Computed values

Task: estimate the r²SCAN result for Mn4PtPd2Ni3 (P4mm).
Answer: volume 13.5 Å³/atom

Q: What does r²SCAN give for H2V2O5 (C2/m, monoclinic)?
A: The net moment is 0.22 μB/atom.